Compound; Space group; Case; Theory; Strain normal to the (0001) plane [%]
Cd₃MgSeTe₃; P3m1; (0001) biaxial strain, ε = -2.4%; HSE06; 1.945
GeInTe₃; R3̄; (0001) biaxial strain, ε = -3%; HSE06+D3; 1.611